According to r²SCAN, Ta3Nb4 (space group I4/mmm) (-2.4% biaxial strain in the (001) plane) has a strain normal to the (001) plane of 2.842 %.
At the HSE06 level, tetragonal SnHgK<sub>2</sub>Se<sub>4</sub> (space group I-42m) (ε<sub>biax</sub> = -1.5% in the (001) plane) shows a strain normal to the (001) plane of 0.335 %.
According to r²SCAN, Mg2PbSiSb4 (space group I-4) (+1.6% biaxial strain in the (001) plane) has a strain normal to the (001) plane of -1.994 %.
At the r²SCAN level, tetragonal Na<sub>3</sub>H<sub>2</sub>At (space group I4/mmm) (ε<sub>biax</sub> = +1% in the (001) plane) shows a strain normal to the (001) plane of -0.377 %.
At the PBEsol level, tetragonal lithia (Li<sub>2</sub>O) (space group P4<sub>2</sub>/mnm) (ε<sub>biax</sub> = +3% in the (001) plane) shows a strain normal to the (001) plane of -1.115 %.
At the r2SCAN+D3(BJ) level, tetragonal MoSbBi (space group I4/mmm) (ε<sub>biax</sub> = +1% in the (001) plane) shows a strain normal to the (001) plane of -1.358 %.
At the r²SCAN level, tetragonal CdSiN<sub>2</sub> (space group I-42d) (ε<sub>biax</sub> = +2.4% in the (001) plane) shows a strain normal to the (001) plane of -3.338 %.
According to r²SCAN, AgCuIn2Te4 (space group I-42m) (-1% biaxial strain in the (001) plane) has a strain normal to the (001) plane of 1.266 %.
At the HSE06 level, AgMn2InTe4 (space group I-42m) (-0.75% biaxial strain in the (001) plane) shows a strain normal to the (001) plane of 0.981 %.
At the r²SCAN level, scheelite-type BaWO4 (space group I41/a) (-3% biaxial strain in the (001) plane) shows a strain normal to the (001) plane of 3.280 %.
At the r²SCAN level, tetragonal ordered In<sub>0.2</sub>Al<sub>0.8</sub>Sb (space group I-4m2) (ε<sub>biax</sub> = -1.6% in the (001) plane) shows a strain normal to the (001) plane of 1.534 %.
At the r²SCAN level, monoclinic OsRbCsO<sub>2</sub>F<sub>4</sub> (space group Cm) (ε<sub>biax</sub> = +1.5% in the (001) plane) shows a strain normal to the (001) plane of -1.392 %.
At the r²SCAN level, tetragonal ordered Sc<sub>0.5</sub>Al<sub>0.5</sub>N (space group P-4m2) (ε<sub>biax</sub> = -1% in the (001) plane) shows a strain normal to the (001) plane of 1.180 %.
At the HSE06 level, defect chalcopyrite manganese gallium sulfide (ε<sub>biax</sub> = +1.5% in the (001) plane) shows a strain normal to the (001) plane of -1.709 %.
At the r²SCAN level, tetragonal Al<sub>3</sub>Rh<sub>2</sub>Mn (space group P4/mmm) (ε<sub>biax</sub> = -0.75% in the (001) plane) shows a strain normal to the (001) plane of 0.803 %.
According to r²SCAN, tetragonal Ni<sub>3</sub>Nb<sub>2</sub>Mg (space group P4/mmm) (ε<sub>biax</sub> = +1.6% in the (001) plane) has a strain normal to the (001) plane of -1.673 %.